First-principles data

4H-SiC, defect pair of S incorporated on the C sublattice and Ti incorporated on the Si sublattice, 4H polytype, charge 0, spin 1, on the quasi-cubic site of C and the quasi-cubic site of Si, about C3v symmetry, nucleus: S with 3 Si at 2.16 to 2.17 Å and 1 Ti at 2.31 Å, part of the defect, 2.31 Å from the atom with the most spin by PBEsol on HSE06 geometries → C_Q(³³S) 8.35 MHz, Voronoi atomic spin population ρ 0.121 electrons